When Zn4SeTe2S in Cm (+0.8% uniaxial strain along [001]) is calculated with hybrid DFT (HSE06), the lattice constant a is 15.36 Å, the lattice constant b is 4.130 Å, the lattice constant c is 7.202 Å, the density is 5.169 g/cm³, the mean distance to the nearest neighbour is 2.475 Å and the shortest distance from Zn to its first shell of neighbours is 2.370 Å.